DFT results

Within r2SCAN, MgMnCo4 [F-43m] is found to have a density ρ of 6.87 g cm⁻³, an energy above the lowest-energy combination of other phases of 35 meV atom⁻¹, a cohesive energy per atom of 4.01 eV/atom and a N(E_F) of 0.66 per eV per atom. Within r²SCAN+DMFT at 600 K, paramagnetic, orthorhombic perovskite SrNbO3 is found to have a DMFT mass enhancement 1/Z of 1.27, a Sommerfeld coefficient γ per formula unit from DMFT of 5.1 mJ/(mol K²), a max. local √⟨m_z²⟩ (DMFT) of 1.48 Bohr magnetons, a maximum persistent local moment μ_loc (one Cartesian component, paramagnetic DMFT) of 0.20 Bohr magnetons and a paramagnetic DMFT band gap of 0.0 eV. The (010) surface of ThRuSi2 [P21/m] was studied in r2SCAN, where its E_vac − E_F equals 3.87 eV. Na3VO4 [Pmn21] was studied in r2SCAN, where its magnetic moment equals 0.00 Bohr magnetons per atom. FeB-type LaSi [Pnma] was studied in derived from the RPA on the volume (on r²SCAN's orbitals), where its RPA mass density equals 5.46 g cm⁻³. Experiment gives it a density of 5.386 g/cm³ (orthorhombic, X-ray density). Cs2Ba2O3 [P21/c] was studied in HSE06, where its calculated min. direct gap equals 3.05 eV. Within HSE06, In3AsP2 [Cc] is found to have a calculated E_g of 1.07 eV. Within r2SCAN, V25O32 [C2] is found to have a largest local moment of 1.91 Bohr magnetons, a spontaneous magnetization of 0.00 T and an energy advantage of parallel spin alignment over the best alternative arrangement of -169 meV per magnetic atom. Within r2SCAN, NiCoS4 [P21/c] is found to have an E_form of -0.44 eV/atom. Within r²SCANh, NaBeAsO4 [I-4] is found to have an E_form of -2.10 eV/atom. Within r2SCAN, FeCo4 [I4/m] is found to have a largest local moment of 2.99 Bohr magnetons, a spontaneous magnetization of 2.20 T, an abs((N_↑ − N_↓)/(N_↑ + N_↓)) at E_F of 64 % and an energy advantage of parallel spin alignment over the best alternative arrangement of 318 meV per magnetic atom. In the lab, Fe0.2Co0.8 (alloy) shows a saturation moment per atom of 1.95 μB. Within diffusion Monte Carlo on cohesion (with LDA's fixed nodes), BeSiAsP [I212121] is found to have a DMC cohesive energy of 3.93 eV/atom. Within r2SCAN, Ac2Co2O3Se2 [I4/mmm] is found to have a mean atomic volume of 18.1 Å³ per atom. Within derived from G0W0@HSE06, Ge3Se4 [P212121] (start: HSE06) is found to have a G₀W₀ quasiparticle gap opening relative to HSE06 of 0.40 eV. Within HSE06, RbLiO [Pnma] is found to have a calculated E_g of 3.85 eV. Within r2SCAN, half-Heusler MgCuSb is found to have a density ρ of 5.88 g cm⁻³, an energy above the lowest-energy combination of other phases of -50 meV atom⁻¹, a cohesive energy per atom of 3.05 eV/atom and a N(E_F) of 0.11 per eV per atom.